Within dielectric-dependent PBE0, the amorphous Tm$_{0.7}$Sc$_{0.3}$O$_{1.5}$/GaN insulator-semiconductor interface (remark: a learned potential made the glass; 4f levels left out) is found to have a calculated E$_{g}$,ins of 5.856 eV.
Within r²SCAN+rVV10 with HSE06 band edges, a bilayer with MoTe$_{2}$ on top of MgPSe$_{3}$ is found to have a CBM of MoTe$_{2}$ relative to MgPSe$_{3}$ of -0.130 eV.
Within r²SCAN+rVV10, CdSe(10$\bar{1}$0) (P6$_{3}$mc) grown on BaZnO$_{2}$(10$\bar{1}$0) (P3$_{1}$21) is found to have a work of interfacial separation of 0.98 J m-2, a shortest nearest-neighbor distance across the interface of 2.20 Å and an interface dipole potential of 1.10 eV.
Within r²SCAN+rVV10 with HSE06 band edges, a film of MgTe$_{2}$O$_{5}$(110) (Pbcn) on ZnIn$_{2}$Te$_{4}$(100) (I$\bar{4}$) is found to have a VBM of MgTe$_{2}$O$_{5}$ relative to ZnIn$_{2}$Te$_{4}$ of -1.36 eV and a CBM of MgTe$_{2}$O$_{5}$ relative to ZnIn$_{2}$Te$_{4}$ of 0.46 eV.
Within r²SCAN+rVV10, Ti(10$\bar{1}$1) (P6$_{3}$/mmc) grown on Ir(110) (Fm$\bar{3}$m) is found to have a work of interfacial separation of 6.78 J m-2, a shortest nearest-neighbor distance across the interface of 2.38 Å and a ΔΦ (Ti relative to Ir) of -1.03 eV.
I4/mmm In(101) on P21/c As2S3(010) was studied in r²SCAN+rVV10 with HSE06 band edges (remark: this method failed a lab check: a barrier's change between two metals on one substrate), where its Schottky barrier height for electrons equals 0.81 eV and its Schottky barrier height for holes equals 1.90 eV.
Pt(100) (Fm$\bar{3}$m) grown on PbClF(001) (P4/nmm) was studied in r²SCAN+rVV10 (remark: this method failed a lab check: work of separation), where its work of interfacial separation equals 0.94 J m-2.
Within r²SCAN+rVV10, SrNiF$_{6}$(10$\bar{1}$0) (R$\bar{3}$m) grown on CdAs$_{2}$O$_{6}$(10$\bar{1}$0) (P$\bar{3}$1m) is found to have a work of interfacial separation of 0.37 J m-2, a shortest nearest-neighbor distance across the interface of 2.49 Å and an interface dipole potential of -0.35 eV.
Within r²SCAN+rVV10, P63/mmc Ti3Al(0001) on Pm-3m Mg3NF3(100) (remark: this method failed a lab check: work of separation) is found to have a work of interfacial separation of 1.39 J m-2.
Within r²SCAN+rVV10 with HSE06 band edges, a film of Na$_{2}$O(110) (Fm$\bar{3}$m) on La$_{2}$Zr$_{2}$O$_{7}$(110) (Fd$\bar{3}$m) is found to have a VBM of Na$_{2}$O relative to La$_{2}$Zr$_{2}$O$_{7}$ of 1.10 eV and a CBM of Na$_{2}$O relative to La$_{2}$Zr$_{2}$O$_{7}$ of -0.86 eV.
Ru3Fe on amorphous Al2O3 was studied in r2SCAN meta-GGA (remark: a learned potential made the glass), where its Φ$_{m}$,vac (separated metal slab) equals 4.586 eV and its unrelaxed W$_{ad}$ equals 1.558 J m-2.
Within r2SCAN meta-GGA, Ta$_{3}$Hf on an amorphous ZrO$_{2}$ substrate (remark: a learned potential made the glass; this method failed a lab check: effective work function on HfO₂) is found to have an effective work function (EWF) of 3.871 eV.
amorphous Mg0.9Zr0.1O1.1 on 4H-SiC was studied in dielectric-dependent PBE0 (remark: a learned potential made the glass), where its calculated E$_{g}$,ins equals 5.736 eV.
Within r2SCAN meta-GGA, Ru/diamond(111) is found to have an interfacial energy σ of 4.05 J m-2.
Sb/Si(110) was studied in r2SCAN meta-GGA, where its interfacial energy σ equals 0.51 J m-2.
RbCl(100) (Fm$\bar{3}$m) covered by Ni$_{3}$Sn$_{4}$(001) (C2/m) was studied in r²SCAN+rVV10 with HSE06 band edges (remark: this method failed a lab check: a barrier's change between two metals on one substrate), where its Schottky barrier height for electrons equals 2.54 eV and its Schottky barrier height for holes equals 3.75 eV.
Within r²SCAN+rVV10 with dielectric-dependent hybrid r²SCAN band edges, a film of AgAlSe$_{2}$(101) (I$\bar{4}$2d) on CuInSe$_{2}$(101) (I$\bar{4}$2d), coincidence cell 4 (remark: this method missed its lab check) is found to have a VBM of AgAlSe$_{2}$ relative to CuInSe$_{2}$ of -0.88 eV and a CBM of AgAlSe$_{2}$ relative to CuInSe$_{2}$ of 1.12 eV.
Within r²SCAN+rVV10, Sr$_{3}$P$_{2}$O$_{8}$(0001) (R$\bar{3}$m) grown on In$_{6}$WO$_{12}$(0001) (R$\bar{3}$) is found to have a work of interfacial separation of 0.67 J m-2, a shortest nearest-neighbor distance across the interface of 2.32 Å and an interface dipole potential of -2.26 eV.
the amorphous Hf$_{0.6}$Sc$_{0.4}$O$_{1.31}$N$_{0.33}$/4H-SiC insulator-semiconductor interface was studied in dielectric-dependent PBE0 (remark: a learned potential made the glass), where its calculated E$_{g}$,ins equals 4.583 eV.
Within r²SCAN+rVV10, AlTi$_{4}$N$_{3}$(0001) (P6$_{3}$/mmc) grown on LaNbO$_{4}$(22$\bar{1}$) (C2/c) is found to have a shortest nearest-neighbor distance across the interface of 1.98 Å and an interface dipole potential of 1.31 eV.
IrSi/InGaAs$_{2}$(110) was studied in r²SCAN with HSE06 band edges (remark: this method failed a lab check: a barrier's change between two contacts on one III–V crystal; this method failed a lab check: a barrier's change between two nitrides or other such compounds on Si or Ge), where its Schottky barrier height for electrons equals -0.23 eV and its Schottky barrier height for holes equals 0.75 eV.
Within HSE06+SOC, Al0.9375Ga0.0625As0.4375Sb0.5625/In0.6875Al0.1875Ga0.125As on InP(001) is found to have a CBM of In$_{0.6875}$Al$_{0.1875}$Ga$_{0.125}$As relative to Al$_{0.9375}$Ga$_{0.0625}$As$_{0.4375}$Sb$_{0.5625}$ of -0.825 eV, a VBM of Al$_{0.9375}$Ga$_{0.0625}$As$_{0.4375}$Sb$_{0.5625}$ relative to In$_{0.6875}$Al$_{0.1875}$Ga$_{0.125}$As of 0.137 eV, a calculated E$_{g}$(Al$_{0.9375}$Ga$_{0.0625}$As$_{0.4375}$Sb$_{0.5625}$) of 1.483 eV and a calculated E$_{g}$(In$_{0.6875}$Al$_{0.1875}$Ga$_{0.125}$As) of 0.794 eV.
Within r2SCAN meta-GGA, TaNi$_{2}$Ga/GaAs(110) is found to have an interfacial energy σ of 0.76 J m-2.
Within r²SCAN+rVV10, Bi$_{2}$Ir$_{2}$O$_{7}$(100) (Fd$\bar{3}$m) grown on La$_{2}$SiO$_{5}$(100) (P2$_{1}$/c) (remark: this method failed a lab check: work of separation) is found to have a work of interfacial separation of 1.32 J m-2.